Computed values

Compound	Space group	Functional	Result
triclinic Mn(PO4)(OH)	#2	r2SCAN+U	3d-projected electron count per Mn site in the occupied bands 4.7; mean energy of the filled manganese 3d states measured from the valence band edge -4.27 eV; 1s-projected electron count per H site in the occupied bands 0.3; mean energy of the filled hydrogen 1s states measured from the valence band edge -6.18 eV; 3p-projected electron count per P site in the occupied bands 1.0; mean energy of the filled phosphorus 3p states measured from the valence band edge -5.26 eV
AgIn2	Fm-3m	r²SCAN	interband imaginary permittivity ε″ at 3 eV 3.6; interband imaginary permittivity ε″ at 5 eV 2.4
tetragonal TiGaSb	#129	r²SCAN	bare plasma frequency ω_pl 4.28 eV; v_F,rms 4.37 ×10⁵ m/s; figure of merit ρ_0λ 12.8 ×10⁻¹⁶ Ω m²; lowest Drude plasma frequency 2.77 eV; Drude plasma energy (maximum over directions) 4.86 eV; resistivity × MFP along the best axis 10.3 ×10⁻¹⁶ Ω m²
tetragonal CuBeAsO4	#82	r²SCAN	modulus of the beryllium nuclear quadrupole coupling e²Qq/h 0.064 MHz; highest Be NQR frequency 0.032 MHz; EFG V_zz (As) 0.53 ×10²¹ V/m²; As quadrupolar asymmetry parameter η_Q 0.00; modulus of the arsenic nuclear quadrupole coupling e²Qq/h 3.96 MHz; highest As NQR frequency 1.98 MHz